| formula | symmetry | system | expt. | theory | phonon-limited resistivity at 300 K [μΩ cm] |
|---|---|---|---|---|---|
| Na | Im-3m | +3.38% shear strain between [110] and [001] | unstrained Na (Im-3m): resistivity = 4.2 μΩ cm (DC) | GGA-PBEsol | 4 |